Within r2SCAN+rVV10, La2SiAs (space group Cmcm, No. 63) (remark: metallic, and in good metals electrons carry most of the heat) is found to have a bulk-to-shear modulus ratio of 1.78, a longitudinal wave velocity of 4.62 km s⁻¹, a transverse elastic wave velocity vt of 2.62 km s⁻¹, an average acoustic velocity of 2.91 km s⁻¹, a TD of 285 K and a minimum lattice thermal conductivity of 0.59 W/(m K).